First-principles data

[harmonic transition-state theory on rev-vdW-DF2] the reaction HCOOH* → HCOO* + H* on Ru(0001) precovered with 2.0 CH2CHCHCH2 per nm², 1.02 nm² cell (remark: this method missed its lab check on clean surfaces' barriers; any barrier to entering the layer is left out): decadic logarithm of the reactive sticking coefficient at 300 °C in the absence of blocking by the layer = 0.0
[harmonic transition-state theory on rev-vdW-DF2] H2* → 2 H* on NH-precovered Ir(111) (7.8 NH/nm²), slab cell with a surface area of 1.03 nm² (remark: this method missed its lab check on clean surfaces' barriers; the layer has a lower arrangement that the search missed; the barrier may be too high, as the path starts above the reactants' lowest state; counts from the reactant's rearranged layer; the top may be too high, as its layer is in a higher form than the reactant's; the saddle is mainly another motion than the bond's breaking): decadic logarithm of the reactive sticking coefficient at 300 °C in the absence of blocking by the layer = -5.1
[harmonic transition-state theory on rev-vdW-DF2] decomposition of surface-bound CH3CH2I to surface-bound CH3CHI and H on Mo(110) with 2.7 coadsorbed CH2CHCH2 per nm², slab cell with a surface area of 1.12 nm² (remark: this method missed its lab check on clean surfaces' barriers; the barrier may be too high, as the path starts above the reactants' lowest state; any barrier to entering the layer is left out; may be too fast, as any rise to the separated fragments isn't counted; a reactant or product has no intact minimum; further bonds break past the saddle): decadic logarithm of the reactive sticking coefficient at 300 °C in the absence of blocking by the layer = -0.8
[harmonic transition-state theory on optB88-vdW//rev-vdW-DF2] Rh(acac)3* → Rh(acac)2* + acac* on B-precovered Rh(211) (11.2 B/nm²), 1.78 nm² cell, acac: acetylacetonate (remark: the same calculation in rev-vdW-DF2 missed its lab check on clean surfaces' barriers; DFT didn't follow the whole path; may be too fast, as any rise to the separated fragments isn't counted): log10 of the reactive uptake coefficient per gas-surface collision at T = 300 °C = 0.0